DFT results

* SiOCH model surface of methylated a-SiO$_2$ (2.8 Si-CH$_3$/nm², 1.4 OH/nm²), reaction hexyne → C6H10(CH3)* (in which the surface's Si-C bond parts, with what it took from the surface in brackets; hexyne = 3-hexyne), 1.45 nm² periodic slab, gas held at 10 Pa: transition-state theory on rev-vdW-DF2//r²SCAN+rVV10 (remark: this method missed its lab check on sticking probabilities; one patch of a glass that a learned potential made; the slab may have a lower form; with estimated vibrations) log₁₀ of the net reaction rate per surface site (s⁻¹) at 150 °C, side reactions ignored -34.1, log₁₀ of the net reaction rate per surface site (s⁻¹) at 250 °C, side reactions ignored -27.8, log₁₀ of the net reaction rate per surface site (s⁻¹) at 350 °C, side reactions ignored -23.5, log₁₀ of the net reaction rate per surface site (s⁻¹) at 450 °C, side reactions ignored -20.3
* a-Si$_3$N$_4$ with 4.3 NH$_2$/nm² and 4.3 NH/nm², reaction [C11H19O2]* + Mo(CO)6 → [C11H19O2]Mo(CO)5* + CO at a full inhibitor layer of 2,2,6,6-tetramethyl-3,5-heptanedione (enol) (bound by Hthd + NH2* → C11H19O2* + NH3; 1.7 per nm²), less one molecule per cell,, 1.16 nm² periodic slab, gas held at 10 Pa: transition-state theory on HSE06-D3(BJ)//r²SCAN+rVV10 (remark: not checked against measurements; its edge-sharing tetrahedra may be unusually reactive; one patch of a glass that a learned potential made; the reference layer relaxed to a lower form; the slab has a lower form; with estimated vibrations) log₁₀ of the net reaction rate per surface site (s⁻¹) at 150 °C, side reactions ignored -13.6, log₁₀ of the net reaction rate per surface site (s⁻¹) at 250 °C, side reactions ignored -11.1, log₁₀ of the net reaction rate per surface site (s⁻¹) at 350 °C, side reactions ignored -9.3
* bare Ru(0001), reaction AlMe3 → C3H8Al* + H* (by C-H scission; AlMe3 = trimethylaluminium) at a full inhibitor layer of (dimethylamino)trimethylsilane (bound by SiMe3(NMe2) → SiC5H14N* + ½ H2; 1.9 per nm²), 1.57 nm² cell, gas at 10 Pa: transition-state theory on optB88-vdW//r²SCAN+rVV10 (remark: not checked against measurements; from a constrained structure, not a true saddle; the inhibitors move aside, over an unknown barrier; the top may be a constrained point on the way into the layer; with estimated vibrations) log₁₀ of the net reaction rate per surface site (s⁻¹) at 150 °C, side reactions ignored 2.1, log₁₀ of the net reaction rate per surface site (s⁻¹) at 250 °C, side reactions ignored 1.8, log₁₀ of the net reaction rate per surface site (s⁻¹) at 350 °C, side reactions ignored 1.6
* amorphous HfO2 with 6.7 OH per nm², reaction O-H* + HfCp2Cl2 → O-Hf(C5H5)Cl2* + CpH (HfCp2Cl2 = dichlorobis(cyclopentadienyl)hafnium) at a full inhibitor layer of aniline (bound by aniline + OH* → C6H6N* + H2O; 4.2 per nm²), less one molecule per cell,, 1.19 nm² cell, gas at 10 Pa: transition-state theory on HSE06-D3(BJ)//r²SCAN+rVV10 (remark: not checked against measurements; from a constrained structure, not a true saddle; one patch of a glass that a learned potential made; other bonds change too; with estimated vibrations) log₁₀ of the net reaction rate per surface site (s⁻¹) at 150 °C, side reactions ignored -21.3, log₁₀ of the net reaction rate per surface site (s⁻¹) at 250 °C, side reactions ignored -17.6, log₁₀ of the net reaction rate per surface site (s⁻¹) at 350 °C, side reactions ignored -15.2
* bare copper(111), reaction C3H7Cl2Si* + H2 → C3H8Cl2Si + H* at a full inhibitor layer of trichloro(propyl)silane (bound by Si(nPr)Cl3 → SiC3H7Cl2* + Cl*; 2.0 per nm²), 1.48 nm² periodic slab, gas held at 10 Pa: transition-state theory on r²SCAN+rVV10 (remark: this method missed its lab check on layers' densities and losses) log₁₀ of the net reaction rate per surface site (s⁻¹) at 150 °C, side reactions ignored -4.2, log₁₀ of the net reaction rate per surface site (s⁻¹) at 250 °C, side reactions ignored -2.3, log₁₀ of the net reaction rate per surface site (s⁻¹) at 350 °C, side reactions ignored -1.2, log₁₀ of the net reaction rate per surface site (s⁻¹) at 450 °C, side reactions ignored -0.5
* amorphous MoO3 with 4.1 OH per nm² (a model of molybdenum's native oxide), reaction O-H* + MoCl5 → O-MoCl4* + HCl at a full inhibitor layer of 3-hexyne (bound by hexyne + H* → C6H11*; 2.7 per nm²), 1.46 nm² cell, gas at 10 Pa: transition-state theory on rev-vdW-DF2//r²SCAN+rVV10 (remark: not checked against measurements; a higher saddle may lie on the way; from a constrained structure, not a true saddle; one patch of a glass that a learned potential made; the products lie above the transition state; the separated products may be too high; with estimated vibrations) log₁₀ of the net reaction rate per surface site (s⁻¹) at 250 °C, side reactions ignored -2.0, log₁₀ of the net reaction rate per surface site (s⁻¹) at 400 °C, side reactions ignored -1.6, log₁₀ of the net reaction rate per surface site (s⁻¹) at 550 °C, side reactions ignored -1.4
* bare molybdenum(110), reaction [C2H5O]* + Ru(EtCp)2 → EtCp* + [C2H5O]Ru(EtCp) (Ru(EtCp)2 = bis(ethylcyclopentadienyl)ruthenium) at a full inhibitor layer of ethanol (bound by EtOH → C2H5O* + ½ H2; 5.9 per nm²), less one molecule per cell,, 1.54 nm² periodic slab, gas held at 10 Pa: transition-state theory on optB88-vdW//r²SCAN+rVV10 (remark: not checked against measurements; a lower path may exist; from a constrained structure, not a true saddle; the final products' energy is unknown; the reference layer relaxed to a lower form; with estimated vibrations) log₁₀ of the net reaction rate per surface site (s⁻¹) at 150 °C, side reactions ignored -42.2, log₁₀ of the net reaction rate per surface site (s⁻¹) at 250 °C, side reactions ignored -34.4, log₁₀ of the net reaction rate per surface site (s⁻¹) at 350 °C, side reactions ignored -29.1
* TiN(111) fully covered by F atoms sitting where the next N layer would be, reaction F* + BuSH → SBu* + HF (BuSH = butanethiol), 0.93 nm² periodic slab, gas held at 10 Pa: transition-state theory on r²SCAN+rVV10 (remark: this method missed its lab check on sticking probabilities) log₁₀ of the net reaction rate per surface site (s⁻¹) at 150 °C, side reactions ignored -14.1, log₁₀ of the net reaction rate per surface site (s⁻¹) at 250 °C, side reactions ignored -11.7, log₁₀ of the net reaction rate per surface site (s⁻¹) at 350 °C, side reactions ignored -10.1, log₁₀ of the net reaction rate per surface site (s⁻¹) at 450 °C, side reactions ignored -8.8
* amorphous Al$_2$O$_3$ surface bearing 7.2 OH groups per nm², reaction MoCl5 → MoCl4* + Cl* at a full inhibitor layer of 1-octanethiol (bound by OctSH + OH* → C8H17S* + H2O; 4.5 per nm²), 1.11 nm² periodic slab, gas held at 10 Pa: transition-state theory on rev-vdW-DF2//r²SCAN+rVV10 (remark: not checked against measurements; from a constrained structure, not a true saddle; one patch of a glass that a learned potential made; the final products' energy is unknown; the slab has a lower form; with estimated vibrations) log₁₀ of the net reaction rate per surface site (s⁻¹) at 250 °C, side reactions ignored -27.3, log₁₀ of the net reaction rate per surface site (s⁻¹) at 400 °C, side reactions ignored -21.8, log₁₀ of the net reaction rate per surface site (s⁻¹) at 550 °C, side reactions ignored -18.2
* hydroxylated wurtzite ZnO(0001), with 5.6 bridging OH per nm², reaction OH* + BuSH → SBu* + H2O (BuSH = butanethiol), 1.08 nm² cell, gas at 10 Pa: transition-state theory on rev-vdW-DF2//r²SCAN+rVV10 (remark: this method missed its lab check on sticking probabilities; an upper limit; includes a rearrangement of the surface; no saddle was found; the polar slab has an unscreened field; with estimated vibrations) log₁₀ of the net reaction rate per surface site (s⁻¹) at 150 °C, side reactions ignored 4.4, log₁₀ of the net reaction rate per surface site (s⁻¹) at 250 °C, side reactions ignored 4.4, log₁₀ of the net reaction rate per surface site (s⁻¹) at 350 °C, side reactions ignored 4.3, log₁₀ of the net reaction rate per surface site (s⁻¹) at 450 °C, side reactions ignored 4.3
* bare C54 TiSi$_2$(001) surface, reaction Hf(NMe2)4 → Hf(NMe2)3* + NMe2* (Hf(NMe2)4 = tetrakis(dimethylamido)hafnium) at a full inhibitor layer of acetic acid (bound by AcOH → C2H3O2* + H*; 3.2 per nm²), less one molecule per cell,, 1.57 nm² periodic slab, gas held at 10 Pa: transition-state theory on rev-vdW-DF2//r²SCAN+rVV10 (remark: not checked against measurements; no saddle was found; other bonds change too; the product can fall back, so it assumes a further step that takes 1 s; the products lie above the transition state; the slab has a lower form; with estimated vibrations) log₁₀ of the net reaction rate per surface site (s⁻¹) at 150 °C, side reactions ignored -22.9, log₁₀ of the net reaction rate per surface site (s⁻¹) at 250 °C, side reactions ignored -22.2, log₁₀ of the net reaction rate per surface site (s⁻¹) at 350 °C, side reactions ignored -21.6
* germanium (100) surface, 2×1 dimer reconstruction, with one hydrogen atom on each dimer atom, reaction Ge-H* + SiH4 → Ge-SiH3* + H2, 1.28 nm² periodic slab, gas held at 10 Pa: transition-state theory on r²SCAN+rVV10 (remark: this method missed its lab check on sticking probabilities; other bonds change too) log₁₀ of the net reaction rate per surface site (s⁻¹) at 150 °C, side reactions ignored -17.6, log₁₀ of the net reaction rate per surface site (s⁻¹) at 250 °C, side reactions ignored -13.8, log₁₀ of the net reaction rate per surface site (s⁻¹) at 350 °C, side reactions ignored -11.1, log₁₀ of the net reaction rate per surface site (s⁻¹) at 450 °C, side reactions ignored -9.2
* bare W(110), reaction MoCl5 → MoCl4* + Cl* at a full inhibitor layer of isopropanol (bound by iPrOH → C3H7O* + ½ H2; 4.0 per nm²), less one molecule per cell,, 1.48 nm² cell, gas at 10 Pa: transition-state theory on r²SCAN+rVV10 (remark: not checked against measurements; from a constrained structure, not a true saddle; other bonds change too; the inhibitors move aside, over an unknown barrier; with estimated vibrations) log₁₀ of the net reaction rate per surface site (s⁻¹) at 250 °C, side reactions ignored 4.1, log₁₀ of the net reaction rate per surface site (s⁻¹) at 400 °C, side reactions ignored 4.1, log₁₀ of the net reaction rate per surface site (s⁻¹) at 550 °C, side reactions ignored 4.0
* bare cobalt(0001), reaction [C6H5N]H* + MoO2Cl2 → [C6H5N]MoO2Cl* + HCl at a full inhibitor layer of aniline (bound by aniline → C6H6N* + ½ H2; 2.0 per nm²), 1.47 nm² periodic slab, gas held at 10 Pa: transition-state theory on rev-vdW-DF2//r²SCAN+rVV10 (remark: not checked against measurements; from a constrained structure, not a true saddle; the separated products may be too high; with estimated vibrations) log₁₀ of the net reaction rate per surface site (s⁻¹) at 250 °C, side reactions ignored 4.1, log₁₀ of the net reaction rate per surface site (s⁻¹) at 400 °C, side reactions ignored 3.5, log₁₀ of the net reaction rate per surface site (s⁻¹) at 550 °C, side reactions ignored 2.9
* amorphous TiO2 with 4.1 OH per nm², reaction C4H9S* + H2 → BuSH + H* at a full inhibitor layer of butanethiol (bound by BuSH + OH* → C4H9S* + H2O; 2.7 per nm²), 1.46 nm² cell, gas at 10 Pa: transition-state theory on rev-vdW-DF2//r²SCAN+rVV10 (remark: r2SCAN+rVV10 missed its lab check on layers' densities and losses; one patch of a glass that a learned potential made; the loss may only thin the layer) log₁₀ of the net reaction rate per surface site (s⁻¹) at 150 °C, side reactions ignored -12.4, log₁₀ of the net reaction rate per surface site (s⁻¹) at 250 °C, side reactions ignored -8.6, log₁₀ of the net reaction rate per surface site (s⁻¹) at 350 °C, side reactions ignored -6.1, log₁₀ of the net reaction rate per surface site (s⁻¹) at 450 °C, side reactions ignored -4.5
* hydroxylated m-ZrO$_2$($\bar{1}$11) with 4.5 bridging OH/nm², reaction O-H* + Ru(EtCp)2 → O-Ru(EtCp)* + EtCpH (Ru(EtCp)2 = bis(ethylcyclopentadienyl)ruthenium) at a full inhibitor layer of butanethiol (bound by BuSH + OH* → C4H9S* + H2O; 3.0 per nm²), 1.33 nm² periodic slab, gas held at 10 Pa: transition-state theory on r²SCAN+rVV10 (remark: not checked against measurements; from a constrained structure, not a true saddle; other bonds change too; with estimated vibrations) log₁₀ of the net reaction rate per surface site (s⁻¹) at 150 °C, side reactions ignored -35.2, log₁₀ of the net reaction rate per surface site (s⁻¹) at 250 °C, side reactions ignored -28.8, log₁₀ of the net reaction rate per surface site (s⁻¹) at 350 °C, side reactions ignored -24.5
* silicon (100) surface, 2×1 dimer reconstruction, with one hydrogen atom on each dimer atom, reaction Si3H8 → SiH(SiH3)2* + H* (opening one of the surface's Si-Si bonds), 1.18 nm² periodic slab, gas held at 10 Pa: transition-state theory on HSE06-D3(BJ)//r²SCAN+rVV10 (remark: r2SCAN+rVV10 missed its lab check on sticking probabilities; with estimated vibrations) log₁₀ of the net reaction rate per surface site (s⁻¹) at 150 °C, side reactions ignored -19.6, log₁₀ of the net reaction rate per surface site (s⁻¹) at 250 °C, side reactions ignored -15.8, log₁₀ of the net reaction rate per surface site (s⁻¹) at 350 °C, side reactions ignored -13.2, log₁₀ of the net reaction rate per surface site (s⁻¹) at 450 °C, side reactions ignored -11.2
* amorphous Ta2O5 with 4.7 OH per nm², reaction Hf(NMe2)4 → HfC8H24N4(H2)* (in which the surface's O-H bond parts, with what it took from the surface in brackets; Hf(NMe2)4 = tetrakis(dimethylamido)hafnium) at a full inhibitor layer of bis(dimethylamino)dimethylsilane (bound by SiMe2(NMe2)2 + H* → SiC4H12N* + C2H7N; 3.1 per nm²), less one molecule per cell,, 1.27 nm² cell, gas at 10 Pa: transition-state theory on HSE06-D3(BJ)//r²SCAN+rVV10 (remark: not checked against measurements; a lower path may exist; from a constrained structure, not a true saddle; one patch of a glass that a learned potential made; the slab has a lower form; with estimated vibrations) log₁₀ of the net reaction rate per surface site (s⁻¹) at 150 °C, side reactions ignored -7.4, log₁₀ of the net reaction rate per surface site (s⁻¹) at 250 °C, side reactions ignored -7.3, log₁₀ of the net reaction rate per surface site (s⁻¹) at 350 °C, side reactions ignored -7.5